First-principles data

Crystal	System	Functional	Remark	a_iso(⁷³Ge) [MHz]	⁷³Ge axial hyperfine parameter b (defined by A∥ = a + 2b) [MHz]
Ge	C–S defect pair (C_Ge–S_Ge), at the measured lattice, charge +1, spin 1/2, about C3v symmetry, nucleus: Ge with 4 Ge at 2.45 Å, 5.76 Å from the atom with the most spin, mean of 3 alike	r²SCAN on HSE06 geometries	the isotropic part lacks core polarization	-4.09	-0.92
argutite (GeO2)	Fe-on-Ge substitution, charge +1, spin 3/2, about D2h symmetry, nucleus: Ge with 6 O at 1.87 to 1.97 Å, 3.47 Å from the atom with the most spin, mean of 4 alike	PBEsol on HSE06 geometries	not a gapped ground state in this method; the isotropic part lacks core polarization	0.33	-0.05